DFT results

* Ba$_2$ScZrO$_6$ (barium scandium zirconium oxide) (Fm-3m), Hf-on-Zr substitution ($\mathrm{Hf_{Zr}}$), 1-in-4 replacement: DFT (r2SCAN) near-Fermi-level density of states (DOS, window half-width ≈ 0.4 eV) 0.714 states/eV per atom
* Ni-Cu-Sn compound NiCuSn$_2$ (P-3m1): DFT (PBEsol) near-Fermi-level density of states (DOS, window half-width ≈ 0.4 eV) 0.407 states/eV per atom
* β-Nb2C (P-31m), La substituting for Nb, 1 in 18: hybrid DFT (HSE06) near-Fermi-level density of states (DOS, window half-width ≈ 0.4 eV) 0.414 states/eV per atom
* Au5Ag4Al (P4/mmm): BEEF-vdW near-Fermi-level density of states (DOS, window half-width ≈ 0.4 eV) 0.270 states/eV per atom
* MgAg2In (Fm-3m), Au substituting for Ag, 1 in 16: OFR2 (remark: doubtful) near-Fermi-level density of states (DOS, window half-width ≈ 0.4 eV) 0.243 states/eV per atom
* Zr$_2$InN (zirconium indium nitride) (P6$_3$/mmc), P-on-N substitution ($\mathrm{P_{N}}$), 1-in-8 replacement: DFT (PBEsol) near-Fermi-level density of states (DOS, window half-width ≈ 0.4 eV) 0.410 states/eV per atom
* Ca3Cu4 (R-3), Fe substituting for Cu (site 1 of 3), 1 in 16: WC near-Fermi-level density of states (DOS, window half-width ≈ 0.4 eV) 0.530 states/eV per atom, spin polarisation in the vicinity of the Fermi level -19.38 %, cell spin magnetic moment 1.573 μB, maximum atom-resolved spin moment 2.259 μB
* epsilon-titanium monoxide, Lu-on-Ti substitution ($\mathrm{Lu_{Ti}}$) (3-fold site), 1-in-18 replacement: HISS near-Fermi-level density of states (DOS, window half-width ≈ 0.4 eV) 0.090 states/eV per atom
* La-Ru-Ir-Rh compound La$_6$RuIr$_2$Rh (R3): DFT (r2SCAN) near-Fermi-level density of states (DOS, window half-width ≈ 0.4 eV) 0.535 states/eV per atom
* Rh-Co compound RhCo$_3$ (Pm-3m), Au-on-Rh substitution ($\mathrm{Au_{Rh}}$), 1-in-8 replacement: DFT-LDA near-Fermi-level density of states (DOS, window half-width ≈ 0.4 eV) 1.532 states/eV per atom, spin polarisation in the vicinity of the Fermi level -23.77 %, maximum atom-resolved spin moment 1.572 μB
* Sc3InO2 (Pmmn), Cd substituting for In, 1 in 4: HSE12 near-Fermi-level density of states (DOS, window half-width ≈ 0.4 eV) 0.175 states/eV per atom
* V$_3$MoN$_4$ (vanadium molybdenum nitride) (P-6m2): DFT (PBEsol) near-Fermi-level density of states (DOS, window half-width ≈ 0.4 eV) 0.338 states/eV per atom, ΔE$_{mix}$ vs. P-6m2 MoN and P-6m2 VN -27.85 meV atom⁻¹